Simulation summary

The point defect Sn_{Ga} in β-Ga₂O₃ (1×10²⁰ defects per cm³ on octahedral gallium sites, each of charge +1, ignoring scattering by free electrons and holes, mean over crystal directions) was studied in PBEsol (partly with r2SCAN force constants) + T-matrix and Boltzmann transport (remark: the same calculation in r2SCAN missed its lab check on dopants that give free carriers; the defect's scattering is probably a little low), where its κL (300 K, boundary MFP 20 nm) equals 5.54 W m⁻¹ K⁻¹, its κL (300 K, boundary MFP 100 nm) equals 8.90 W m⁻¹ K⁻¹ and its κL (300 K, boundary MFP 1000 nm) equals 13.3 W m⁻¹ K⁻¹. Within r2SCAN + T-matrix and Boltzmann transport, interstitial H in monoclinic HfO2 in P21/c (charge -1, no free-carrier scattering, 1e20 defects/cm³, averaged over directions) (remark: this method missed its lab check on dopants that give free carriers; the defect's scattering is probably a little low; the host's anharmonic force constants fit less well than usual) is found to have a lattice thermal conductivity κL at 300 K with the defect modeled as a massless force-constant perturbation of 11.5 W m⁻¹ K⁻¹.